Calculated properties

At the HLE17 level, a (010)-oriented BeZnTe2 surface (No. 33) (4.1 Å thick film) shows an E_vac − E_CBM of 3.62 eV. At the GGA-PBEsol level, TbPdIn (No. 189) shows a net magnetic moment μ of 1.98 μB per atom. At the DFT-LDA level, Ti3Co2Al3 (P-62m) shows a N(E) within ~0.4 eV of E_F of 0.634 states/eV per atom. At the OFR2 level, a Mn substitutional on Co in IrCo2Ni (No. 123) (25% Mn doping) shows a N(E) within ~0.4 eV of E_F of 1.165 states/eV per atom, a spin polarization ratio near the Fermi energy of -2.83 %, a total spin moment m_s of the cell of 9.495 μ_B and a largest local magnetic moment (spin contribution) of 2.988 μ_B.